DFT results

## TlBa2PuO6 (C2/m)
r2SCAN meta-GGA results
electron density of states mass: 2.7 m_e
effective density of conduction states at 300 K: 1.1e+20 per cm³
distance to the next conduction band of its spin: 0.10 eV
hole mass: 2.3 m_e
hole density of states mass: 3.1 m_e
effective density of valence states at 300 K: 1.4e+20 per cm³

## Co2(SeO3)F2 (Pnma)
r2SCAN+U results
gap slope with pressure: -15.6 meV/GPa
calculated gap slope with log volume: 1.25 eV
calculated least direct gap slope with log volume: 1.32 eV
log moment slope with log volume: 0.04
hydrostatic bulk modulus: 80.2 GPa